First-principles data

[DFT (r2SCAN)] Sr2AlNbO6 in P4/mmm, P4/mmm order with 33% unlike pairs: volume = 12.0 Å³ per atom
[rVV10] C8H4As2 in P2_1/c, #14: hole mass (harmonic mean over directions) = 1.093 m_e
[DFT-PBEsol] V3FeN in Cmcm: volume = 10.7 Å³ per atom
[DFT (r2SCAN)] Cs3KRb2O6 in Imm2, +1.2% biaxial strain in the (001) plane: calculated band gap = 2.17 eV
[PET-OMAD-S (machine-learned potential)] Nb2Ru5 in R-3m, #166: elastic constant C44 = 39.53 GPa, Poisson's ratio (Hill average) = 0.372, longitudinal speed of sound in a polycrystal = 5.619 km/s, transverse speed of sound in a polycrystal = 2.538 km/s, elastic Debye temperature = 349.3 K
[DFT (r2SCAN)] TaSn2 in P6222: density = 11.27 g/cm³, mean distance to the nearest neighbour = 2.916 Å, lattice constant a = 5.366 Å, lattice constant c = 7.416 Å, shortest distance from Sn to another atom = 2.916 Å
[PBEsol+DMFT] Ta2NbAl5 in I4/mmm, #139: largest lasting moment of a d shell in the paramagnet = 0.100 μB, largest instantaneous moment of a d shell = 1.720 μB, mass enhancement of the quasiparticles = 1.039
[hybrid DFT (HSE06)] NbC in P-6m2, -1.6% uniaxial strain along [0001]: density of states within about 0.2 eV of the Fermi level = 0.585 states/eV per atom
[DFT (r2SCAN)] BaSr2Cd3O6 in C2: formation energy = -2.01 eV per atom
[hybrid DFT (HSE06)] FeCoPd6 in P4/mmm, #123, -2.25% biaxial strain in the (001) plane: calculated band gap = 0.00 eV
[hybrid DFT (HSE06)] Sc6Ru4FeCo in P4/mmm, #123, +3% uniaxial strain along [100]: density of states within about 0.4 eV of the Fermi level = 0.427 states/eV per atom, spin polarisation near the Fermi level = -14.43 %, largest spin moment on one atom = 3.093 μB
[r²SCAN+D3(BJ)] W3MoS8 in Imm2, #44 (remark: doubtful): mean electron effective mass = 0.57 electron masses
[SevenNet-l3i5 (machine-learned potential)] Li3LuAs2 in P-3m1, #164: lowest optical phonon at the zone centre (negative if imaginary) = 101.7 cm⁻¹
[hybrid DFT (HSE06)] La6AgAuO12 in C2/m, #12, -4.5% biaxial strain in the (001) plane: volume = 14.9 Å³ per atom
[MEAM (force field)] CoNi5 in P4/mmm, #123, +0.5% biaxial strain in the (001) plane: volume = 11.0 Å³ per atom
[DFT-PBEsol] MnPt2Al in Cmmm (remark: not the ground state): lattice constant a = 5.620 Å, lattice constant b = 7.115 Å, lattice constant c = 2.842 Å, density = 13.80 g/cm³, mean distance to the nearest neighbour = 2.675 Å
[hybrid DFT (HSE06)] BaNa2GeSSe3 in Cm, #8: volume = 27.5 Å³ per atom
[DFT-PBEsol] CuClI in P-1, #2, P-1 order with 62% unlike pairs: density of states within about 0.4 eV of the Fermi level = 0.555 states/eV per atom, energy relative to the P-1 order with 54% unlike pairs = 15.97 meV/atom
[vdW-DF2] BaLaFeNbO6 in I-4, #82: density of states within about 0.2 eV of the Fermi level = 0.367 states/eV per atom, spin polarisation near the Fermi level = -100 %, largest spin moment on one atom = 3.560 μB
[DFT-PBEsol] chalcopyrite CuInTe2: shear modulus (Hill average) = 20.88 GPa, Young's modulus (Hill average) = 55.10 GPa, elastic constant C11 = 68.48 GPa, elastic constant C12 = 42.82 GPa, elastic constant C13 = 42.01 GPa, elastic constant C33 = 67.91 GPa [measured: Young's modulus 64 GPa (chalcopyrite, ultrasound)]
[DFT (r2SCAN)] Fe5RuPd4 in Cmmm, #65, -2% biaxial strain in the (100) plane: net magnetic moment = 1.73 μB per atom
[AM05] Ba2Cu3O5 in Immm, #71: density of states within about 0.2 eV of the Fermi level = 0.321 states/eV per atom
[PET-OMat-S (machine-learned potential)] MnNi7 in P-6m2, #187 (remark: without LO-TO splitting): highest zone-center phonon frequency = 287 cm⁻¹
[hybrid DFT (HSE06)] TaAg6Sb in P4/mmm, #123 (remark: doubtful: it relaxed to a cell whose proportions differ from the given one's by over 8%): volume = 18.5 Å³ per atom
[DFT (r2SCAN)] Rb2SrCdAs2 in P-4m2, #115: mean electron effective mass = 0.14 electron masses
[DFT-PBEsol] SnCd2S2Se in I4mm, +1.5% biaxial strain in the (110) plane, other dimensions held: density of states within about 0.2 eV of the Fermi level = 0.169 states/eV per atom, energy relative to the unstrained cell = 4.293 meV/atom, mean in-plane stress, positive in tension = 2.219 GPa
[DFT (r2SCAN)] La4SnAsTe2 in P2/m: elastic Debye temperature = 234.6 K
[DFT-PBEsol] eta-AuSn4 in Ccce, +1% uniaxial strain along [010] (remark: doubtful): energy relative to the unstrained cell = 0.252 meV/atom
[DFT (r2SCAN)] Pb2CuWO6 in Fm-3m: net magnetic moment = 0.10 μB per atom
[SevenNet-l3i5 (machine-learned potential)] CaPdBN in P4/nmm, +1% biaxial strain in the (110) plane: energy relative to the unstrained cell = 1.829 meV/atom, mean in-plane stress, positive in tension = 2.085 GPa
[DFT-PBEsol] SrGa2 in P6/mmm, +4.5% uniaxial strain along [1-100], other dimensions held (remark: without LO-TO splitting): highest zone-center phonon frequency = 211 cm⁻¹
[DFT (r2SCAN)] LuAu2 in P6/mmm, #191: density of states within about 0.4 eV of the Fermi level = 0.531 states/eV per atom